Compound  System  Method  Remark  Result
low-quartz SiO2 (0001) surface capped with F at 9.7 atoms per nm²  etch step (*O)2SiF2 + HF(g) + H2O(g) → (*O)SiF3 + *OH + H2O(g) (HF breaking the Si-O back bond, with H2O as the proton's relay), in-plane cell area of 1.44 nm²  HSE06-D3(BJ)//r²SCAN+rVV10  a state may be no true minimum; one edge is a state of the slab's back  theoretical gap of the thin slab with its surface states (after the step, with any gaseous product gone) 7.72 eV; highest occupied level of the slab (after the step, with any gaseous product gone, relative to vacuum) -10.19 eV; lowest unoccupied level of the slab (after the step, with any gaseous product gone, relative to vacuum) -2.47 eV
Si(110) with a single hydrogen atom chemisorbed on each first-layer silicon atom  etch step (*Si)(*SiH)2Si• + Cl2(g) → (*Si)(*SiH)2SiCl + Cl(g) (the dangling bond taking Cl from Cl2), in-plane cell area of 1.25 nm²  HSE06-D3(BJ)//r²SCAN+rVV10  its k-points omit Γ, so the gap may be too wide  theoretical gap of the thin slab with its surface states (before the step) 1.57 eV; highest occupied level of the slab (before the step, relative to vacuum) -5.28 eV; lowest unoccupied level of the slab (before the step, relative to vacuum) -3.71 eV